Simulation summary

Calculations on Ta substituting for Nb (site 1 of 3) in Nb3MoAl2C2 (P3m1) (1 in 12) with WC (remark: doubtful: it includes the strain energy of another functional's geometry) yield a substitution energy E_sub of -0.03 eV.

With GGA-PBEsol, we obtain for Ga at the Zn position (Ga_Zn) (site 1 of 5) in triclinic MgZn5SeTe5 (P1) (1 in every 10 substituted) a substitution energy E_sub of 1.02 eV.

Calculations on As substituting for S (site 4 of 5) in W3MoS5Te3 (Pm) (1 in 10) with r2SCAN+D3(BJ) yield a substitution energy E_sub of 2.08 eV.

Calculations on Cd at the Ag position (Cd_Ag) in rhombohedral Ag3VS3Se (R3m) (1 in every 12 substituted) with SevenNet-0 (machine-learned potential) yield a substitution energy E_sub of -0.73 eV.

With GGA-PBEsol, we obtain for La at the Hf position (La_Hf) in cubic hafnium cobalt germanide (Hf4Co7Ge6) (Im-3m) (1 in every 8 substituted) a substitution energy E_sub of 1.44 eV.

With r²SCAN, we obtain for P substituting for Ge in alpha-cristobalite GeO2 (P41212) (1 in 8) (remark: doubtful) a substitution energy E_sub of 0.19 eV.

With GGA-PBEsol, we obtain for Al at the Ge position (Al_Ge) in hexagonal calcium lanthanum palladium germanide (CaLaPd4Ge2) (P-6m2) (1 in every 8 substituted) a substitution energy E_sub of -0.26 eV.

With r²SCAN, we obtain for Fe at the Ga position (Fe_Ga) in orthorhombic In3Ga2As3Sb2 (F222) (1 in every 6 substituted) a substitution energy E_sub of 1.54 eV.

Calculations on Na substituting for Rb in Rb2CdFCl3 (Immm) (1 in 10) with r²SCAN yield a substitution energy E_sub of 0.80 eV.

Calculations on Ti at the Hf position (Ti_Hf) (site 1 of 2) in monoclinic hafnium indium telluride (Hf2InTe4) (P2/m) (1 in every 8 substituted) with r²SCAN yield a substitution energy E_sub of 0.36 eV.

With PET-OMat-S+D3(BJ) (machine-learned potential), we obtain for Hg at the Zn position (Hg_Zn) in triclinic BaZnP2O7 (P-1) (1 in every 4 substituted) (remark: doubtful: the cell isn't fully relaxed) a substitution energy E_sub of 2.61 eV.

Calculations on Sr at the Ca position (Sr_Ca) in orthorhombic potassium calcium chloride (KCaCl3) (Cmcm) (1 in every 6 substituted) with r²SCAN yield a substitution energy E_sub of -0.07 eV.